r2SCAN meta-GGA run on Sc7Ni2Ga (Pmmn) finished: Fermi velocity = 0.98 10⁵ m/s
HSE06 with independent particles run on niningerite (MgS), wavelength: 193 finished: optical absorption coefficient at 193 nm (HSE06 bands) = 76.11 per μm, electronic contribution to the relative permittivity from HSE06 bands at the independent-particle level = 4.92, Abbe number from the HSE06 band structure = 26.3 [experimental value: electronic permittivity = 5.11 (rock-salt)]
HSE06+D3 run on ordered SbTe0.5S2.5 (Cmcm) finished: net magnetic moment μ = 0.00 μB/atom
r2SCAN+U run on MgFeF4 (Cmmm) finished: atomic volume = 11.6 A^3/atom
HSE06 hybrid DFT run on α-As2Te3 (C2/m) finished: calculated bandgap = 0.64 eV [experimental value: band gap = 1.0 eV (298 K)]
r2SCAN meta-GGA run on Li2Cd3Cl8 (C2/m) finished: bulk elastic modulus = 28 GPa
r2SCAN+rVV10 run on K2Cu2ThS4 (C2/m) finished: atomic volume = 22.6 A^3/atom
r2SCAN meta-GGA run on Cs3ScSi2O6F2 (P-3m1) finished: static dielectric constant = 9.8
r2SCAN meta-GGA run on MoTc2Si (P4/mmm), spin-orbit: if heavy finished: α²F-weighted log-average phonon energy from r2SCAN, including any correction for SOC = 18.5 meV, intrinsic London penetration depth from r²SCAN, with any correction for spin-orbit coupling = 51 nm, coherence length ξ of the defect-free superconductor from r2SCAN, with any correction for spin-orbit interaction = 522 nm, superconducting gap variation across the Fermi surface (r2SCAN, SOC-corrected where applicable) = 121 %, r2SCAN λ⟨ω²⟩ with spin-orbit correction where applied = 219 meV²
r2SCAN+U run on Na6Fe3(PO4)4 (P-1) finished: lowest optical phonon frequency = 30 cm^-1
r2SCAN meta-GGA run on ordered Hf0.5Ti0.5Pt2Zn (P4/mmm), (111) face finished: γ_surf = 1.99 J/m²
AMSET without the carriers' screening of phonons (r2SCAN's bands fitted to HSE06's, with spin-orbit coupling) run on ZnAs2 (P41212), temperature: 600, bands: hse06, carriers: electrons, doping: 19 finished: μn at 600 K from AMSET = 74 cm² V⁻¹ s⁻¹, electron mobility μe at 600 K along the second-highest-mobility axis (AMSET) = 96 cm² V⁻¹ s⁻¹, polar optical phonon (POP) fraction of intrinsic electron scattering at 600 K = 89 %, Fröhlich scattering rate for electrons in the pristine material at 600 K = 26.8 per ps, μe (n = 10¹⁹ cm⁻³, 600 K, AMSET) = 43 cm² V⁻¹ s⁻¹, σ (AMSET, ne = 10¹⁹ cm⁻³, T = 600 K) = 69 S/cm
r2SCAN+rVV10 run on β-PdBi2 finished: formation energy = -0.17 eV per atom
HSE06 hybrid DFT run on Ga5As5H5IBr4 (Cm) finished: calculated bandgap = 1.56 eV
r2SCAN meta-GGA run on Sc3B4O (P63/mmc), (0001) face finished: γ_surf = 2.02 J/m²
r2SCAN meta-GGA run on MgSiN2 (P41212), (100) face finished: VBM depth below vacuum = 5.05 eV